{"formula": "Ta3V3Nb", "sg": "R-3", "xc": "v2-sregTM", "DOS within ~0.4 eV of E_F [states/eV per atom]": 1.546}
{"formula": "Ti2Si3", "sg": "P63/mmc", "case": "Zr substituting for Ti, 1 in 16", "xc": "PBEsol", "DOS within ~0.4 eV of E_F [states/eV per atom]": 0.539}
{"formula": "FeCoSn2", "sg": "P4/mmm", "xc": "OFR2", "DOS within ~0.4 eV of E_F [states/eV per atom]": 0.710, "DOS spin polarization near E_F [%]": -14.52, "maximum local spin moment [μ_B]": 1.269}
{"formula": "Ta3Ti2C5", "sg": "R-3m", "case": "neutral antisite Ta on the Ti sublattice, 40-atom cell", "xc": "r2SCAN+SOC", "DOS within ~0.4 eV of E_F [states/eV per atom]": 0.285}
{"formula": "Nb4Pt4S15Br", "sg": "P3m1", "xc": "rev-vdW-DF2", "DOS within ~0.4 eV of E_F [states/eV per atom]": 0.351}
{"formula": "Au2AgSn4", "sg": "R-3m", "case": "Sn-site Ga (4-fold site), 25% Ga", "xc": "PBEsol", "DOS within ~0.4 eV of E_F [states/eV per atom]": 0.358}
{"formula": "Ti5Ru4Ga", "sg": "P4/mmm", "xc": "r2SCAN+rVV10", "DOS within ~0.4 eV of E_F [states/eV per atom]": 0.525}
{"formula": "LaCu3Ga4", "sg": "P4/mmm", "case": "neutral Cu monovacancy (5-fold site), 32-atom cell", "xc": "r2SCAN", "DOS within ~0.4 eV of E_F [states/eV per atom]": 0.411}
{"formula": "NbAg2", "sg": "P6/mmm", "xc": "r2SCAN+D3(BJ)+SOC", "DOS within ~0.4 eV of E_F [states/eV per atom]": 0.359}
{"formula": "Zr2RuZn", "sg": "P4/mmm", "case": "Ru-site Pt, 1 in 8", "xc": "SG4", "DOS within ~0.4 eV of E_F [states/eV per atom]": 0.635}
{"formula": "Ba4Ge2O", "sg": "P21/m", "xc": "PBEsol", "DOS within ~0.4 eV of E_F [states/eV per atom]": 0.393}
{"formula": "CdI2-type ZrTe2", "case": "Zr-site Na, 1 in 9", "xc": "LDA", "DOS within ~0.4 eV of E_F [states/eV per atom]": 0.393}
{"formula": "Ag2Ga", "sg": "P2/m", "xc": "r2SCAN", "DOS within ~0.4 eV of E_F [states/eV per atom]": 0.297}
{"formula": "RuRh3", "sg": "I4/mmm", "xc": "MS0", "DOS within ~0.4 eV of E_F [states/eV per atom]": 1.110}
{"formula": "Ta3NbCo8", "sg": "P-4m2", "xc": "r2SCAN+rVV10", "DOS within ~0.4 eV of E_F [states/eV per atom]": 1.003, "DOS spin polarization near E_F [%]": 3.72, "maximum local spin moment [μ_B]": 1.529}
{"formula": "Ti2VMoC4", "sg": "R3m", "case": "Nb substituting for Ti (site 1 of 2), 1 in 8", "xc": "PBEsol", "remark": "doubtful: the cells may differ in a second way, such as a distortion that only some of them made, so their differences needn't come from the stated change", "DOS within ~0.4 eV of E_F [states/eV per atom]": 0.359}
{"formula": "LaYPd4Al2", "sg": "P-6m2", "case": "neutral Pd monovacancy (10-fold site), 32-atom cell", "xc": "PBEsol", "DOS within ~0.4 eV of E_F [states/eV per atom]": 0.568}
{"formula": "ZrMo2VS8", "sg": "Pmm2", "xc": "r2SCAN+D3(BJ)", "DOS within ~0.4 eV of E_F [states/eV per atom]": 0.495}
{"formula": "Hf2PtSi2", "sg": "P4/mbm", "case": "neutral Pt-on-Hf antisite, 40-atom cell", "xc": "PBEsol", "DOS within ~0.4 eV of E_F [states/eV per atom]": 0.381}
{"formula": "Co2Al5", "sg": "P63/mmc", "case": "Al-site Mn (next to 6 Al and 6 Co), 1 in 20", "xc": "r2SCAN", "DOS within ~0.4 eV of E_F [states/eV per atom]": 0.303, "DOS spin polarization near E_F [%]": 4.75, "net spin magnetisation per cell [μ_B]": 3.987, "maximum local spin moment [μ_B]": 3.236}
{"formula": "SiSn", "sg": "P2/m", "xc": "HSEsol", "DOS within ~0.4 eV of E_F [states/eV per atom]": 0.087}
{"formula": "Sc6S5", "sg": "C2/m", "xc": "HSE06", "DOS within ~0.4 eV of E_F [states/eV per atom]": 0.410}
{"formula": "Rh2PtIn", "sg": "P4/mmm", "case": "Zn substituting for In, 1 in 8", "xc": "AM05", "DOS within ~0.4 eV of E_F [states/eV per atom]": 0.972}
{"formula": "CaZnF5", "sg": "C2/c", "xc": "r2SCAN", "DOS within ~0.4 eV of E_F [states/eV per atom]": 0.555}
{"formula": "A15 Ta3Sn", "xc": "MS0", "DOS within ~0.4 eV of E_F [states/eV per atom]": 0.964}
{"formula": "La8GeP3Te4", "sg": "R-3m", "xc": "r2SCAN-L", "DOS within ~0.4 eV of E_F [states/eV per atom]": 0.391}
{"formula": "HfTi7C2N2", "sg": "Pmm2", "case": "N-site O (next to 2 Hf and 4 Ti), 1 in 6", "xc": "PBEsol", "DOS within ~0.4 eV of E_F [states/eV per atom]": 0.572}
{"formula": "Zr3Ti4NiSi8", "sg": "Pm", "case": "neutral interstitial Ni, 32-atom cell", "xc": "HSE12s", "remark": "doubtful: the average over energy may be far from the value at the Fermi level itself, and can even change the other way", "DOS within ~0.4 eV of E_F [states/eV per atom]": 0.332}
{"formula": "AlGaB4", "sg": "Immm", "xc": "HSE06", "DOS within ~0.4 eV of E_F [states/eV per atom]": 0.119}
{"formula": "RuSe2", "sg": "C2/m", "xc": "r2SCAN+D3(BJ)", "DOS within ~0.4 eV of E_F [states/eV per atom]": 0.309}
{"formula": "PtAu2Zn", "sg": "P4mm", "case": "Zn-site Cu, 1 in 8", "xc": "LDA", "DOS within ~0.4 eV of E_F [states/eV per atom]": 0.297}
{"formula": "Mg6ZnGa", "sg": "C2/m", "xc": "HSE06", "DOS within ~0.4 eV of E_F [states/eV per atom]": 0.333}